| formula | system | functional | remark | result |
|---|---|---|---|---|
| amorphous Al₂O₃ surface with an OH density of 7.2 nm⁻² | butyltrihydroxysilane adsorbed, 1.11 nm² cell, gas at 10 Pa | transition-state theory on r²SCAN+rVV10 | not checked against measurements; one patch of a glass that a learned potential made; the slab has a lower form | log10(θ) at adsorption-desorption equilibrium for the intact molecule, 250 °C, reactions ignored 0.0 |
| amorphous Si3N4 with 4.3 NH2 and 4.3 NH per nm² | MoO2Cl2 adsorbed on a full inhibitor layer of phenol (bound by phenol → C6H5O* + H*; 1.7 per nm²), less one molecule per cell,, 1.16 nm² cell, gas at 10 Pa | transition-state theory on r²SCAN+rVV10 | not checked against measurements; one patch of a glass that a learned potential made; the slab has a lower form; with estimated vibrations | log10(θ) at adsorption-desorption equilibrium for the intact molecule, 400 °C, reactions ignored -4.1 |
| model native oxide of Cu: Cu₂O(100), bridging OH coverage 5.6 per nm² | H2O adsorbed on a full inhibitor layer of acetylacetone (enol) (bound by Hacac + OH* → C5H7O2* + H2O; 2.8 per nm²), 1.43 nm² cell, gas at 10 Pa | transition-state theory on r²SCAN+rVV10 | this method missed its lab check on layers' densities and losses | log10(θ) at adsorption-desorption equilibrium for the intact molecule, 250 °C, reactions ignored -7.4 |
| AlN(0001), with NH2 on three in four of the top Al atoms and NH3 on the rest | (1,3-cyclohexadiene)(p-cymene)ruthenium adsorbed, 1.00 nm² cell, gas at 10 Pa | transition-state theory on HSE06-D3(BJ)//r²SCAN+rVV10 | not checked against measurements; crowded by its periodic images; the polar slab has an unscreened field | log10(θ) at adsorption-desorption equilibrium for the intact molecule, 250 °C, reactions ignored -5.6 |
| hydroxylated m-ZrO₂(-111) with 4.5 × 10¹⁴ bridging OH/cm² | tetrakis(dimethylamido)hafnium adsorbed on a full inhibitor layer of bis(dimethylamino)dimethylsilane (bound by SiMe2(NMe2)2 + H* → SiC4H12N* + C2H7N; 2.3 per nm²), less one molecule per cell,, 1.33 nm² cell, gas at 10 Pa | transition-state theory on HSE06-D3(BJ)//r²SCAN+rVV10 | not checked against measurements; with estimated vibrations | log10(θ) at adsorption-desorption equilibrium for the intact molecule, 250 °C, reactions ignored -1.7 |
| Cu (111), bare | acetic acid adsorbed, 0.88 nm² cell, gas at 10 Pa | transition-state theory on rev-vdW-DF2//r²SCAN+rVV10 | this method missed its lab check on desorption | log10(θ) at adsorption-desorption equilibrium for the intact molecule, 250 °C, reactions ignored -7.9 |
| Co (0001), bare | HfCl4 adsorbed on a full inhibitor layer of butanethiol (bound by BuSH → C4H9S* + ½ H2; 6.1 per nm²), less one molecule per cell,, 1.47 nm² cell, gas at 10 Pa | transition-state theory on r²SCAN+rVV10 | not checked against measurements; with estimated vibrations | log10(θ) at adsorption-desorption equilibrium for the intact molecule, 250 °C, reactions ignored -9.2 |
| W (110), bare | tricarbonyl(trimethylenemethane)ruthenium adsorbed on a full inhibitor layer of ethanol (bound by EtOH → C2H5O* + ½ H2; 6.7 per nm²), 1.48 nm² cell, gas at 10 Pa | transition-state theory on optB88-vdW//r²SCAN+rVV10 | not checked against measurements; with estimated vibrations | log10(θ) at adsorption-desorption equilibrium for the intact molecule, 250 °C, reactions ignored -9.4 |
| amorphous HfO₂ surface with an OH density of 6.7 nm⁻² | pentanenitrile adsorbed, 1.19 nm² cell, gas at 10 Pa | transition-state theory on HSE06-D3(BJ)//r²SCAN+rVV10 | not checked against measurements; one patch of a glass that a learned potential made | log10(θ) at adsorption-desorption equilibrium for the intact molecule, 250 °C, reactions ignored -2.6 |
| amorphous SiO2 with 4.1 OH per nm² | bis(acetylacetonato)dicarbonylruthenium adsorbed on a full inhibitor layer of (dimethylamino)trimethylsilane (bound by SiMe3(NMe2) + H* → SiC3H9* + C2H7N; 2.8 per nm²), less one molecule per cell,, 1.45 nm² cell, gas at 10 Pa | transition-state theory on optB88-vdW//r²SCAN+rVV10 | not checked against measurements; crowded by its periodic images; one patch of a glass that a learned potential made; the slab has a lower form; with estimated vibrations | log10(θ) at adsorption-desorption equilibrium for the intact molecule, 250 °C, reactions ignored -6.1 |
| amorphous Ta2O5 with 4.7 OH per nm² | tricarbonyl(trimethylenemethane)ruthenium adsorbed on a full inhibitor layer of (dimethylamino)trimethylsilane (bound by SiMe3(NMe2) + H* → SiC3H9* + C2H7N; 3.9 per nm²), 1.27 nm² cell, gas at 10 Pa | transition-state theory on optB88-vdW//r²SCAN+rVV10 | not checked against measurements; one patch of a glass that a learned potential made; the slab has a lower form; with estimated vibrations | log10(θ) at adsorption-desorption equilibrium for the intact molecule, 250 °C, reactions ignored -7.5 |
| clean (100)-oriented TiN surface | MoO2Cl2 adsorbed on a full inhibitor layer of butanal (bound by butanal → C4H7O* + ½ H2; 5.6 per nm²), 1.78 nm² cell, gas at 10 Pa | transition-state theory on rev-vdW-DF2//r²SCAN+rVV10 | not checked against measurements; it binds more strongly between the inhibitors; its electronic state is in doubt; rates may be too high at low temperature; with estimated vibrations | log10(θ) at adsorption-desorption equilibrium for the intact molecule, 400 °C, reactions ignored -9.5 |
| Ru (0001), bare | bis(cyclopentadienyl)cobalt adsorbed, 1.01 nm² cell, gas at 10 Pa | transition-state theory on optB88-vdW//r²SCAN+rVV10 | not checked against measurements | log10(θ) at adsorption-desorption equilibrium for the intact molecule, 250 °C, reactions ignored 0.0 |
| disordered RuO2 layer on Ru(0001), with 3.8 OH per nm² (a model of ruthenium's native oxide) | WF6 adsorbed, 1.57 nm² cell, gas at 10 Pa | transition-state theory on rev-vdW-DF2//r²SCAN+rVV10 | not checked against measurements; includes a rearrangement of the surface; its electronic state is in doubt; one patch of a glass that a learned potential made | log10(θ) at adsorption-desorption equilibrium for the intact molecule, 250 °C, reactions ignored -6.5 |
| amorphous TiO₂ surface with an OH density of 4.1 nm⁻² | MoCl5 adsorbed on a full inhibitor layer of acetylacetone (enol) (bound by Hacac + OH* → C5H7O2* + H2O; 2.0 per nm²), less one molecule per cell,, 1.46 nm² cell, gas at 10 Pa | transition-state theory on HSE06-D3(BJ)//r²SCAN+rVV10 | not checked against measurements; one patch of a glass that a learned potential made; with estimated vibrations | log10(θ) at adsorption-desorption equilibrium for the intact molecule, 400 °C, reactions ignored -3.2 |
| amorphous WO₃ with 4.1 × 10¹⁴ OH/cm² (model of W native oxide) | (cyclopentadienyl)tris(dimethylamido)hafnium adsorbed, 1.46 nm² cell, gas at 10 Pa | transition-state theory on rev-vdW-DF2//r²SCAN+rVV10 | not checked against measurements; one patch of a glass that a learned potential made | log10(θ) at adsorption-desorption equilibrium for the intact molecule, 250 °C, reactions ignored -4.9 |
| amorphous Si₂N₂O surface terminated with 1.7 NH₂, 3.4 OH and 3.4 NH groups per nm² | GeCl4 adsorbed, 1.18 nm² cell, gas at 10 Pa | transition-state theory on r²SCAN+rVV10 | not checked against measurements; includes a surface proton's move; one patch of a glass that a learned potential made; the slab has a lower form | log10(θ) at adsorption-desorption equilibrium for the intact molecule, 250 °C, reactions ignored -7.5 |